[LDA] ordered Si2.5Ge0.5C2 [Imm2, No. 44] (remark: doubtful: it includes the strain energy of another functional's geometry): E_form = -0.01 eV per atom
[PBEsol] alpha-CuInSe2, Ga_In defect, 1 in 8: length of lattice vector a = 5.748 Å, unit-cell parameter c = 11.53 Å, mean dopant–neighbour distance over the 4 closest atoms = 2.470 Å, volumetric strain based on volume per atom = -1.260 %
[SCAN] rutile NiF2 [P42/mnm, No. 136], neutral O_i defect, 24-atom cell, F-rich (remark: doubtful: it includes the strain energy of another functional's geometry): formation energy = 3.02 eV
[PBEsol] Li2Cr3TeO8 [R-3m], W substituting for Cr, 1 in 6: length of lattice vector a = 5.883 Å, unit-cell parameter c = 15.66 Å, mean dopant–neighbour distance over the 6 closest atoms = 1.990 Å, volumetric strain based on volume per atom = 3.429 %